Relaxed structures from a DFT study of interstitial N near the interface of amorphous Al2O3 on amorphous InGaZn4O7

They can include metastable forms and reference structures, such as a clean host or a free molecule. Learned potentials proposed many of the starting structures, and made any amorphous part.

A periodic cell (Al52Ga11In11NO155Zn44, charge +1, net moment 2 μB), relaxed in r2SCAN:
274
Lattice="11 0 0 0 11 0 0 0 25.5228" pbc="T T T"
Al 3.632 1.353 0.041
Zn 3.584 4.396 0.047
Zn 0.557 1.326 0.174
O 5.531 3.898 0.169
O 8.566 7.75 0.176
Zn 2.273 6.949 0.346
Al 10.687 4.579 0.35
Zn 10.523 7.901 0.428
Zn 5.096 8.637 0.381
Ga 6.654 0.498 0.522
O 7.013 9.729 0.586
In 7.563 5.816 0.658
O 3.215 8.836 0.785
Zn 8.62 2.313 1.412
O 2.992 5.597 1.44
O 6.01 7.198 1.436
O 3.963 1.868 1.702
O 10.422 1.553 1.81
O 6.882 1.363 2.13
O 7.753 3.984 2.053
O 10.845 4.467 2.142
O 0.865 7.6 2.088
In 7.743 8.447 2.122
In 5.705 3.186 2.263
Zn 4.46 6.514 2.378
Zn 1.347 5.697 2.56
O 8.69 6.596 2.57
Zn 2.356 8.88 2.597
Zn 10.679 10.888 2.749
Ga 3.05 0.944 3.03
O 9.534 9.348 2.964
O 1.659 10.669 3.016
Zn 0.319 2.764 3.153
O 4.85 4.856 3.304
Zn 10.465 7.654 3.498
In 8.924 4.804 3.63
O 3.784 7.906 3.611
O 6.955 9.605 3.643
O 2.145 2.404 3.796
O 4.388 10.977 3.83
Zn 6.309 0.631 3.864
O 5.489 2.503 4.378
O 1.933 5.454 4.434
Zn 5.256 8.973 4.386
In 3.409 3.827 4.64
Ga 8.643 10.011 4.609
O 10.172 3.351 4.69
O 10.28 0.164 4.771
Zn 5.739 5.715 4.797
O 0.913 8.38 4.835
O 9.929 6.316 5.03
Zn 2.587 7.288 5.045
Zn 1.06 10.332 5.044
O 7.555 4.991 5.277
O 7.666 0.429 5.38
O 6.351 7.367 5.483
Zn 4.277 0.483 5.716
In 0.347 4.816 5.713
O 8.891 8.652 5.842
Zn 9.403 1.563 5.9
Ga 8.115 6.849 5.892
O 4.625 4.649 6.074
O 2.41 0.162 6.173
In 6.428 3.228 6.173
O 5.095 9.738 6.184
O 1.775 3.511 6.584
In 10.751 7.959 6.565
O 3.223 7.715 6.814
Zn 1.462 1.583 6.948
Zn 6.643 10.767 6.931
O 5.375 1.439 7.045
O 8.182 2.476 7.142
Zn 5.266 8.069 7.093
O 0.535 6.141 7.4
Zn 2.764 9.575 7.44
O 10.671 1.449 7.585
O 0.767 9.376 7.621
O 8.694 6.845 7.724
Zn 4.643 5.087 7.959
O 6.211 4.023 8.223
Zn 2.27 6.799 8.197
Ga 1.888 3.758 8.428
O 5.585 6.75 8.429
Zn 9.67 2.857 8.523
O 6.776 9.676 8.514
Zn 4.196 1.175 8.563
Zn 0.018 10.822 8.633
Zn 6.96 2.316 8.758
Zn 7.271 5.612 8.826
O 2.502 2.068 8.855
Zn 10.198 5.719 8.899
O 3.842 10.277 8.934
O 3.019 5.069 9.002
In 8.38 8.498 9.087
O 0.343 3.985 9.376
O 8.755 4.467 9.35
O 9.493 10.134 9.716
O 5.644 1.427 9.937
O 2.385 7.655 9.871
O 8.528 2.034 10.062
Zn 5.556 7.563 10.132
Zn 5.7 10.33 10.111
O 10.389 7.131 10.229
O 1.138 10.931 10.252
O 7.483 7.119 10.392
In 2.816 9.575 10.675
Ga 8.541 0.371 10.826
In 2.101 1.647 10.96
Zn 3.079 4.896 10.991
Ga 1.034 7.25 11.027
Ga 8.396 3.658 11.084
Zn 0.299 4.371 11.336
O 4.718 5.978 11.306
O 4.767 8.833 11.266
Ga 5.381 2.504 11.396
O 6.587 3.93 11.412
Zn 10.759 9.964 11.408
O 7.126 10.451 11.438
O 3.643 3.132 11.452
Zn 8.931 6.984 11.72
O 3.45 0.269 11.818
O 9.532 4.945 11.853
O 1.627 5.74 12.02
O 1.186 8.787 12.021
O 0.693 2.659 12.129
O 9.76 0.413 12.195
N 5.13 6.135 12.483
O 9.421 8.665 12.646
O 8.437 2.626 12.904
Zn 6.794 5.112 12.976
O 5.591 1.641 13.124
Ga 10.174 1.977 13.131
Zn 4.821 8.114 13.079
Zn 7.819 9.672 13.061
Al 4.093 0.537 13.404
O 8.114 6.292 13.673
Zn 0.042 8.601 13.689
Zn 9.787 5.334 13.794
O 3.06 7.56 13.856
Zn 1.567 2.724 14.131
Zn 4.34 3.23 14.146
Al 2.058 6.088 14.053
O 6.461 8.435 14.14
Ga 7.126 2.272 14.156
O 2.765 4.436 14.216
O 0.276 6.701 14.232
O 3.166 1.655 14.292
O 4.284 9.977 14.32
O 0.208 1.257 14.411
O 10.575 3.745 14.395
O 6.25 3.972 14.435
O 7.237 10.795 14.614
O 1.276 9.644 14.818
Al 7.635 7.368 15.022
Al 2.882 8.927 14.958
Al 5.85 9.846 15.296
Al 0.402 0.013 15.552
O 7.87 1.925 15.828
O 9.129 7.822 15.878
Al 8.19 0.219 16.034
O 4.369 5.684 16.018
O 1.857 6.028 15.983
O 9.748 10.421 15.962
Al 10.788 3.782 16.123
Al 5.934 4.79 16.102
Al 0.216 6.743 16.068
O 4.583 3.24 16.189
Al 2.982 4.437 16.163
O 6.81 6.416 16.215
O 1.52 3.262 16.266
O 5.353 0.177 16.578
O 10.156 5.431 16.604
O 3.234 8.44 16.596
O 6.469 8.947 16.708
O 7.431 4.202 17.034
Al 9.788 8.984 17.004
O 0.936 0.539 17.061
O 0.393 8.221 17.081
Al 4.857 1.795 17.152
O 9.884 2.895 17.278
Al 3.546 6.485 17.427
Al 1.64 2.002 17.545
Al 7.991 2.571 17.569
Al 8.621 5.381 17.584
O 7.772 0.042 17.764
Al 6.453 7.474 17.798
Al 1.978 8.675 17.848
O 3.079 4.737 17.945
O 3.304 1.539 17.966
Al 6.122 10.269 18.015
O 6.192 2.36 18.225
O 5.067 6.545 18.434
O 7.824 6.625 18.567
O 2.465 7.213 18.637
O 9.514 9.45 18.692
O 1.122 2.941 18.945
O 2.254 10.054 18.863
O 8.811 1.928 19.131
Al 10.234 3.089 19.133
O 9.215 4.599 19.133
O 5.974 8.825 19.074
O 5.125 0.16 19.348
Al 8.973 0.164 19.274
Al 3.36 0.36 19.286
Al 2.529 4.189 19.504
Al 5.77 3.11 19.748
O 3.967 3.111 20.118
O 6.484 4.706 20.073
O 1.152 5.305 20.075
Al 5.213 5.938 20.09
Al 10.028 8.517 20.087
Al 8.201 5.641 20.175
O 0.754 8.419 20.158
O 10.7 0.268 20.281
Al 2.042 6.969 20.343
Al 1.208 10.154 20.442
O 9.354 7.01 20.488
O 3.589 5.586 20.645
Al 5.049 8.653 20.58
O 7.777 10.807 20.574
O 2.468 0.437 20.817
Al 6.133 0.358 20.902
O 10.555 3.042 20.968
O 3.321 8.346 20.991
O 5.931 2.084 21.175
O 5.87 7.169 21.195
Al 0.587 4.383 21.438
Al 10.762 1.441 21.693
O 9.55 9.202 21.668
O 5.306 9.991 21.673
Al 4.274 2.637 21.864
O 8.383 5.561 22.044
O 2.201 3.771 22.056
O 1.843 6.644 22.15
Al 9.042 7.306 22.211
Al 8.423 10.488 22.247
O 0.971 10.075 22.38
O 9.249 1.135 22.539
Al 3.3 5.345 22.519
Al 2.367 0.326 22.607
O 3.98 1.155 22.794
O 4.726 4.095 22.823
Al 2.982 8.079 22.76
O 6.848 0.327 22.997
O 1.082 1.62 22.962
O 10.8 4.826 22.978
O 7.642 7.957 23.009
Al 5.985 7.23 23.089
O 4.221 6.839 23.171
Al 8.969 4.584 23.349
O 10.444 7.502 23.302
O 7.564 3.386 23.401
Al 10.629 9.321 23.39
Al 5.08 10.565 23.401
O 3.272 9.85 23.505
Al 7.906 1.668 23.556
Al 0.825 6.361 23.668
Al 1.658 3.273 23.785
O 8.977 9.957 23.917
Al 6.053 4.226 24.001
O 2.294 5.102 24.103
O 5.765 8.873 24.104
O 6.545 5.89 24.213
O 1.94 7.875 24.233
Al 7.711 8.895 24.565
O 3.037 2.745 24.764
Al 2.13 9.574 25.022
O 5.06 0.411 25.098
O 0.406 3.164 25.113
O 9.079 4.732 25.132
O 0.306 9.552 25.108
O 8.017 1.479 25.281
O 0.353 6.145 25.439
O 2.189 0.324 25.518

A periodic cell (Al52Ga11In11NO155Zn44, charge +1, net moment 2 μB), relaxed in r2SCAN:
274
Lattice="11 0 0 0 11 0 0 0 25.5228" pbc="T T T"
Al 3.636 1.355 0.036
Zn 3.587 4.385 0.064
Zn 0.562 1.334 0.168
O 5.532 3.898 0.172
O 8.573 7.754 0.182
Zn 2.313 6.918 0.294
Al 10.691 4.589 0.354
Zn 5.095 8.643 0.374
Ga 6.657 0.501 0.522
Zn 10.531 7.906 0.463
O 7.017 9.733 0.582
In 7.566 5.824 0.669
O 3.209 8.824 0.778
Zn 8.617 2.321 1.409
O 2.984 5.6 1.446
O 5.993 7.207 1.432
O 3.955 1.876 1.698
O 10.42 1.563 1.799
O 6.875 1.368 2.128
O 7.752 3.983 2.057
O 10.838 4.475 2.146
O 0.826 7.612 2.127
In 7.728 8.45 2.123
In 5.705 3.194 2.264
Zn 4.447 6.531 2.384
Zn 1.332 5.721 2.559
O 8.644 6.59 2.574
Zn 2.336 8.876 2.576
Zn 10.656 10.892 2.725
O 9.516 9.356 2.949
Ga 3.028 0.952 3.015
O 1.642 10.668 3.002
Zn 0.304 2.771 3.154
O 4.847 4.87 3.3
In 8.91 4.809 3.64
Zn 10.446 7.68 3.557
O 3.754 7.916 3.618
O 6.925 9.622 3.628
O 2.131 2.408 3.792
O 4.36 10.995 3.833
Zn 6.28 0.653 3.863
O 5.479 2.522 4.376
O 1.93 5.459 4.434
Zn 5.223 9.002 4.363
In 3.407 3.83 4.625
Ga 8.618 10.031 4.587
O 10.157 3.345 4.696
O 10.258 0.179 4.751
Zn 5.737 5.724 4.791
O 0.87 8.388 4.908
O 9.914 6.3 5.028
Zn 1.031 10.338 5.007
Zn 2.55 7.305 5.056
O 7.541 4.994 5.295
O 7.648 0.452 5.364
O 6.342 7.369 5.498
Zn 4.221 0.489 5.72
In 0.342 4.817 5.708
O 8.875 8.651 5.776
Zn 9.382 1.578 5.891
Ga 8.107 6.849 5.909
O 4.621 4.648 6.068
O 2.357 0.136 6.184
In 6.409 3.245 6.193
O 5.069 9.756 6.165
O 1.762 3.498 6.582
In 10.681 7.967 6.642
O 3.208 7.709 6.827
Zn 6.61 10.81 6.905
O 5.327 1.463 7.031
Zn 1.437 1.576 6.966
Zn 5.252 8.082 7.057
O 8.152 2.474 7.154
O 0.524 6.119 7.404
Zn 2.728 9.567 7.442
O 10.639 1.415 7.583
O 8.777 6.939 7.717
O 0.771 9.277 7.767
Zn 4.615 5.097 7.934
Zn 2.199 6.809 8.194
O 6.178 4.048 8.279
Ga 1.873 3.761 8.422
O 5.525 6.782 8.442
Zn 9.664 2.849 8.527
O 6.702 9.733 8.489
Zn 4.195 1.166 8.578
Zn 10.971 10.791 8.636
Zn 6.956 2.337 8.78
O 2.501 2.072 8.859
Zn 10.146 5.724 8.89
O 3.8 10.271 8.941
O 3 5.073 9.011
Zn 7.15 5.596 9.094
In 8.199 8.492 9.121
O 0.328 3.946 9.373
O 8.735 4.455 9.358
O 9.446 10.077 9.71
O 5.65 1.406 9.944
O 2.607 7.631 9.895
Zn 4.787 7.58 9.938
O 8.53 2.014 10.067
Zn 5.7 10.305 10.14
O 10.569 7.016 10.273
O 1.081 10.964 10.268
O 7.53 7.048 10.424
In 2.761 9.677 10.704
Ga 8.543 0.35 10.825
In 2.068 1.683 10.955
Zn 3.123 4.84 11.001
Ga 1.195 7.213 11.042
Ga 8.422 3.628 11.101
Zn 0.308 4.41 11.314
O 4.758 5.952 11.269
O 4.712 8.886 11.277
Ga 5.402 2.48 11.409
O 6.606 3.912 11.414
Zn 10.715 9.892 11.382
O 7.139 10.418 11.447
O 3.667 3.103 11.475
Zn 9.017 6.957 11.673
O 3.418 0.326 11.848
O 9.543 4.921 11.872
O 1.711 5.71 12.047
O 1.226 8.78 11.987
O 0.692 2.694 12.136
O 9.771 0.391 12.187
N 5.202 6.17 12.423
O 9.466 8.642 12.625
O 8.457 2.607 12.908
Zn 6.832 5.126 12.963
O 5.607 1.631 13.139
Ga 10.194 1.954 13.118
Zn 4.866 8.117 13.056
Zn 7.853 9.643 13.064
Al 4.094 0.55 13.428
O 8.148 6.284 13.695
Zn 0.084 8.584 13.676
Zn 9.808 5.323 13.808
O 3.1 7.551 13.852
Zn 1.582 2.728 14.143
Al 2.102 6.079 14.066
O 6.486 8.427 14.141
Ga 7.145 2.278 14.162
Zn 4.367 3.229 14.157
O 2.795 4.427 14.237
O 0.315 6.693 14.232
O 3.188 1.661 14.343
O 4.309 9.978 14.316
O 0.242 1.241 14.389
O 10.597 3.738 14.413
O 6.272 3.981 14.425
O 7.271 10.78 14.615
O 1.307 9.634 14.801
Al 7.659 7.361 15.03
Al 2.916 8.92 14.952
Al 5.875 9.844 15.293
Al 0.433 0.005 15.539
O 7.885 1.922 15.831
O 9.15 7.825 15.882
Al 8.216 0.217 16.032
O 4.392 5.683 16.025
O 1.889 6.032 15.994
O 9.777 10.424 15.961
Al 10.811 3.788 16.138
Al 5.957 4.789 16.103
Al 0.245 6.743 16.071
O 4.619 3.245 16.2
Al 3.011 4.429 16.175
O 6.832 6.415 16.227
O 1.541 3.265 16.279
O 5.376 0.178 16.575
O 10.182 5.438 16.617
O 3.258 8.444 16.595
O 6.48 8.944 16.711
O 0.969 0.533 17.046
O 7.454 4.2 17.032
Al 9.812 8.988 17.004
O 0.418 8.228 17.075
Al 4.879 1.793 17.156
O 9.904 2.893 17.283
Al 3.56 6.485 17.428
Al 1.66 1.998 17.547
Al 8.01 2.571 17.573
Al 8.637 5.385 17.587
O 7.794 0.036 17.762
Al 6.467 7.475 17.803
Al 2.001 8.681 17.844
O 3.325 1.541 17.97
O 3.102 4.734 17.955
Al 6.141 10.268 18.013
O 6.213 2.358 18.231
O 5.077 6.552 18.442
O 7.836 6.624 18.575
O 2.477 7.216 18.635
O 9.535 9.449 18.693
O 2.268 10.056 18.866
O 1.139 2.933 18.95
O 8.828 1.925 19.133
Al 10.249 3.087 19.137
O 9.227 4.596 19.136
O 5.993 8.828 19.078
O 5.141 0.161 19.347
Al 8.989 0.161 19.276
Al 3.376 0.362 19.291
Al 2.542 4.185 19.51
Al 5.782 3.11 19.75
O 3.979 3.109 20.127
O 6.493 4.706 20.075
O 1.162 5.304 20.07
Al 5.222 5.939 20.094
Al 10.041 8.514 20.089
Al 8.213 5.639 20.177
O 0.767 8.42 20.164
O 10.713 0.27 20.285
Al 2.052 6.969 20.34
Al 1.22 10.155 20.445
O 9.371 7.005 20.491
O 3.598 5.586 20.648
Al 5.061 8.653 20.58
O 7.789 10.808 20.574
O 2.481 0.435 20.822
Al 6.146 0.357 20.902
O 10.567 3.046 20.972
O 3.332 8.345 20.989
O 5.946 2.084 21.179
O 5.878 7.17 21.201
Al 0.592 4.393 21.439
Al 10.771 1.444 21.695
O 9.556 9.202 21.667
O 5.314 9.994 21.671
Al 4.294 2.636 21.87
O 8.384 5.565 22.046
O 2.202 3.783 22.063
O 1.847 6.643 22.148
Al 9.046 7.31 22.211
Al 8.434 10.49 22.248
O 0.977 10.078 22.387
O 9.256 1.14 22.541
Al 3.305 5.348 22.522
Al 2.376 0.33 22.61
O 3.99 1.157 22.798
O 4.733 4.097 22.827
Al 2.988 8.083 22.755
O 6.856 0.328 22.996
O 1.09 1.625 22.965
O 10.803 4.834 22.98
O 7.647 7.96 23.012
Al 5.99 7.234 23.093
O 4.224 6.844 23.176
O 10.445 7.505 23.302
O 7.568 3.391 23.406
Al 8.971 4.591 23.354
Al 10.636 9.321 23.398
Al 5.088 10.566 23.401
O 3.279 9.853 23.505
Al 7.912 1.671 23.556
Al 0.821 6.368 23.664
Al 1.662 3.281 23.786
O 8.985 9.96 23.917
Al 6.058 4.231 24.007
O 2.303 5.114 24.113
O 5.769 8.876 24.101
O 6.549 5.895 24.22
O 1.938 7.883 24.221
Al 7.721 8.897 24.568
O 3.04 2.747 24.761
Al 2.129 9.575 25.02
O 5.063 0.41 25.099
O 0.413 3.175 25.114
O 9.084 4.74 25.137
O 0.308 9.552 25.117
O 8.02 1.482 25.281
O 0.363 6.155 25.445
O 2.193 0.325 25.515

A periodic cell (Al52Ga11In11NO155Zn44, net moment 1 μB), relaxed in r2SCAN:
274
Lattice="11 0 0 0 11 0 0 0 25.5228" pbc="T T T"
Al 3.632 1.357 0.033
Zn 3.576 4.4 0.059
Zn 0.558 1.339 0.169
O 5.526 3.907 0.175
O 8.564 7.749 0.172
Zn 2.263 6.953 0.35
Al 10.686 4.587 0.356
Zn 5.084 8.639 0.37
Ga 6.65 0.499 0.526
Zn 10.515 7.908 0.469
O 7.013 9.732 0.573
In 7.557 5.816 0.673
O 3.202 8.841 0.785
Zn 8.609 2.317 1.417
O 2.974 5.603 1.446
O 5.98 7.206 1.423
O 3.949 1.875 1.693
O 10.416 1.564 1.792
O 6.864 1.369 2.128
O 7.746 3.975 2.064
O 10.834 4.473 2.145
O 0.837 7.607 2.119
In 7.722 8.445 2.115
In 5.693 3.198 2.273
Zn 4.439 6.529 2.386
Zn 1.328 5.709 2.578
O 8.617 6.577 2.555
Zn 2.34 8.889 2.597
Zn 10.665 10.888 2.713
O 9.521 9.354 2.906
Ga 3.023 0.958 3.021
O 1.638 10.675 3
Zn 0.295 2.767 3.159
O 4.839 4.875 3.305
In 8.902 4.809 3.647
Zn 10.449 7.693 3.566
O 3.757 7.919 3.617
O 6.923 9.636 3.602
O 4.356 -0.001 3.826
O 2.129 2.423 3.778
Zn 6.265 0.664 3.871
O 5.473 2.536 4.379
O 1.935 5.46 4.439
Zn 5.245 8.983 4.372
In 3.402 3.827 4.65
Ga 8.611 10.044 4.554
O 10.245 0.183 4.726
O 10.148 3.336 4.697
Zn 5.73 5.73 4.798
O 0.867 8.384 4.898
O 9.924 6.277 4.995
Zn 1.001 10.334 5.037
Zn 2.551 7.31 5.061
O 7.65 0.462 5.35
O 7.537 5.005 5.306
O 6.332 7.381 5.491
Zn 4.211 0.478 5.72
In 0.341 4.812 5.711
O 8.889 8.627 5.679
Zn 9.376 1.588 5.89
Ga 8.098 6.858 5.904
O 4.626 4.658 6.078
O 5.094 9.768 6.149
O 2.348 0.154 6.162
In 6.393 3.254 6.226
O 1.775 3.503 6.573
In 10.663 7.959 6.643
O 3.203 7.73 6.822
Zn 6.618 10.841 6.906
O 5.315 1.47 7.011
Zn 1.449 1.579 6.997
Zn 5.264 8.128 7.094
O 8.136 2.472 7.165
O 0.519 6.112 7.399
Zn 2.697 9.578 7.444
O 10.632 1.433 7.563
O 8.848 7.002 7.678
O 0.734 9.342 7.684
Zn 4.621 5.152 7.937
Zn 2.196 6.8 8.175
O 6.131 4.028 8.321
Ga 1.877 3.785 8.422
O 5.544 6.819 8.442
Zn 9.668 2.864 8.533
O 6.713 9.738 8.469
Zn 4.205 1.184 8.576
Zn 10.944 10.81 8.634
O 2.5 2.087 8.841
Zn 6.979 2.353 8.825
Zn 10.099 5.733 8.901
O 3.766 10.304 8.902
O 2.996 5.095 9
In 8.175 8.468 9.128
Zn 7.017 5.516 9.313
O 0.32 3.945 9.36
O 8.706 4.45 9.371
O 9.447 10.05 9.701
O 5.659 1.376 9.938
O 2.563 7.676 9.851
Zn 4.698 7.533 9.973
O 8.572 1.993 10.071
Zn 5.707 10.285 10.132
O 1.07 10.976 10.249
O 10.581 7.001 10.285
O 7.575 7.03 10.444
In 2.759 9.702 10.69
Ga 8.561 0.328 10.826
In 2.071 1.694 10.941
Zn 3.256 4.888 11.029
Ga 1.213 7.204 11.042
Ga 8.461 3.599 11.138
O 4.881 5.91 11.07
O 4.691 8.945 11.234
Zn 0.36 4.416 11.306
Ga 5.406 2.46 11.402
O 6.649 3.839 11.395
Zn 10.716 9.852 11.364
O 7.16 10.391 11.437
O 3.673 3.091 11.459
Zn 9.033 6.92 11.713
O 3.387 0.339 11.864
O 9.59 4.892 11.874
O 1.753 5.707 12.039
O 1.233 8.777 11.983
O 0.699 2.688 12.135
O 9.798 0.359 12.179
N 5.276 6.219 12.342
O 9.477 8.62 12.642
O 8.492 2.571 12.925
Zn 6.712 5.143 12.959
Zn 4.872 8.005 12.974
O 5.614 1.611 13.134
Ga 10.222 1.914 13.107
Zn 7.84 9.599 13.059
Al 4.09 0.546 13.434
O 8.155 6.232 13.698
Zn 0.109 8.569 13.676
Zn 9.799 5.28 13.815
O 3.076 7.554 13.86
Zn 1.593 2.731 14.14
Zn 4.386 3.232 14.148
Al 2.114 6.076 14.057
O 6.498 8.415 14.143
Ga 7.16 2.251 14.158
O 2.807 4.425 14.249
O 0.325 6.674 14.241
O 4.308 9.987 14.328
O 0.262 1.232 14.396
O 3.202 1.671 14.355
O 10.639 3.733 14.429
O 6.298 3.941 14.444
O 7.276 10.775 14.611
O 1.314 9.629 14.817
Al 2.933 8.918 14.944
Al 7.667 7.331 15.006
Al 5.878 9.821 15.268
Al 0.44 10.997 15.548
O 7.9 1.907 15.842
O 9.138 7.82 15.889
Al 8.214 0.201 16.033
O 4.412 5.678 16.031
O 1.91 6.028 16.016
O 9.783 10.42 15.97
Al 10.829 3.789 16.15
Al 5.971 4.772 16.099
Al 0.263 6.73 16.071
O 4.621 3.243 16.211
Al 3.029 4.421 16.179
O 6.861 6.396 16.237
O 1.555 3.263 16.296
O 5.383 0.177 16.574
O 10.19 5.436 16.63
O 3.263 8.438 16.597
O 6.449 8.933 16.712
O 7.457 4.187 17.046
Al 9.813 8.976 17.001
O 0.968 0.531 17.059
O 0.418 8.217 17.079
Al 4.882 1.785 17.151
O 9.918 2.89 17.289
Al 3.554 6.489 17.413
Al 1.664 1.995 17.553
Al 8.019 2.562 17.569
Al 8.629 5.392 17.577
O 7.794 0.011 17.766
Al 6.467 7.469 17.798
Al 2.003 8.677 17.835
O 3.329 1.534 17.975
O 3.115 4.733 17.963
Al 6.133 10.255 18.001
O 6.217 2.342 18.235
O 5.071 6.561 18.442
O 7.831 6.621 18.587
O 2.476 7.216 18.638
O 9.543 9.439 18.695
O 2.263 10.047 18.868
O 1.144 2.928 18.962
O 8.832 1.913 19.129
Al 10.249 3.085 19.134
O 9.224 4.593 19.134
O 6.009 8.826 19.088
O 5.135 0.147 19.346
Al 8.986 0.149 19.268
Al 3.372 0.352 19.288
Al 2.543 4.184 19.511
Al 5.782 3.103 19.745
O 3.981 3.104 20.131
O 6.488 4.7 20.075
O 1.161 5.305 20.071
Al 5.219 5.935 20.086
Al 10.044 8.505 20.091
Al 8.212 5.635 20.173
O 0.768 8.415 20.18
O 10.714 0.264 20.289
Al 2.054 6.968 20.34
Al 1.218 10.149 20.447
O 9.378 6.996 20.495
Al 5.066 8.648 20.579
O 7.792 10.807 20.576
O 3.598 5.582 20.651
O 2.482 0.426 20.824
Al 6.144 0.348 20.886
O 10.56 3.044 20.971
O 3.337 8.342 20.993
O 5.948 2.074 21.176
O 5.877 7.162 21.201
Al 0.587 4.391 21.436
Al 10.768 1.442 21.694
O 9.554 9.197 21.667
O 5.319 9.99 21.672
Al 4.299 2.629 21.868
O 8.379 5.561 22.046
O 2.197 3.781 22.058
O 1.849 6.643 22.15
Al 9.046 7.305 22.211
Al 8.433 10.487 22.248
O 0.975 10.076 22.394
O 9.256 1.138 22.544
Al 3.302 5.342 22.52
Al 2.373 0.327 22.613
O 3.989 1.153 22.799
O 4.731 4.09 22.827
Al 2.991 8.075 22.76
O 6.857 0.321 23.006
O 1.089 1.625 22.961
O 10.798 4.832 22.977
O 7.645 7.959 23.008
Al 5.99 7.226 23.09
O 4.226 6.833 23.177
O 10.447 7.501 23.301
O 7.564 3.385 23.407
Al 8.967 4.588 23.355
Al 10.634 9.315 23.398
Al 5.089 10.563 23.399
O 3.28 9.848 23.503
Al 7.91 1.666 23.56
Al 0.827 6.365 23.67
Al 1.661 3.281 23.782
O 8.985 9.955 23.917
Al 6.054 4.227 24.009
O 2.294 5.107 24.107
O 5.765 8.869 24.098
O 6.552 5.889 24.215
O 1.943 7.876 24.23
Al 7.715 8.895 24.564
O 3.041 2.752 24.758
Al 2.127 9.575 25.016
O 5.058 0.409 25.097
O 0.41 3.177 25.111
O 9.078 4.734 25.138
O 0.306 9.544 25.118
O 8.015 1.479 25.285
O 0.351 6.154 25.444
O 2.186 0.33 25.494
